First-principles data

We ran r2SCAN-D4//ωB97X-D3(BJ) on gaseous MeOH (name: methanol) and found that its AIE is 10.38 eV. When gaseous GeCl2(NEtMe) (name: dichloro(ethylmethylamido)germanium) is calculated with r2SCAN-D4//ωB97X-D3(BJ) (remark: not checked against measurements; the ion is at best metastable), the AIE is 7.42 eV. When gaseous TiO (name: titanium monoxide) is calculated with r2SCAN-D4//ωB97X-D3(BJ), the AIE is 7.02 eV. When gaseous CH2NMe2 (name: dimethylaminomethyl radical) is calculated with r2SCAN-D4//ωB97X-D3(BJ), the AIE is 5.67 eV. We ran B2GP-PLYP-D3(BJ)//ωB97X-D3(BJ) on gaseous Zn(NHMe) (name: (methylamido)zinc) (remark: not checked against measurements; a ground state's spin is unsure; the ion is at best metastable) and found that its AIE is 7.63 eV. When gaseous CoH2Cl (name: chlorodihydridocobalt) is calculated with ωB97M-V//ωB97X-D3(BJ) (remark: not checked against measurements; a ground state's spin is unsure; a species has a lower, rearranged form), the AIE (cation rearranges) is 6.92 eV and the vertical EA is 1.72 eV. When gaseous InCl(Me-amd) (name: chloro(N,N'-dimethylacetamidinato)indium) is calculated with ωB97M-V//ωB97X-D3(BJ) (remark: not checked against measurements), the AIE is 6.36 eV. We ran CCSD(T)//ωB97X-D3(BJ) on gaseous Ir(CO)(PH3) (name: carbonyl(phosphine)iridium) (remark: not checked against measurements; includes a large, rough spin-orbit shift) and found that its AIE is 7.60 eV, its vertical EA is 0.95 eV and its AEA is 1.32 eV. When gaseous ScCl2(NHMe2) (name: dichloro(dimethylamine)scandium) is calculated with ωB97M-V//ωB97X-D3(BJ) (remark: not checked against measurements), the AIE is 6.01 eV. When gaseous Mo(CO)(N2) (name: carbonyl(dinitrogen)molybdenum) is calculated with r2SCAN-D4//ωB97X-D3(BJ) (remark: not checked against measurements; a ground state's spin is unsure), the AIE is 6.74 eV, the vertical EA is 1.19 eV, the AEA is 1.51 eV and the anion vertical electron detachment energy (VEDE) is 1.58 eV. We ran ωB97M-V//ωB97X-D3(BJ) on gaseous CFCFO (remark: not checked against measurements; a ground state's spin is unsure) and found that its AIE is 10.38 eV. We ran r2SCAN-D4//ωB97X-D3(BJ) on gaseous CCl3I (name: trichloroiodomethane) (remark: not checked against measurements) and found that its adiabatic ionization energy (AIE) with the cation as a loose complex of fragments is 9.22 eV, its vertical EA is 0.90 eV, its AEA is 2.04 eV and its anion vertical electron detachment energy (VEDE) is 2.73 eV.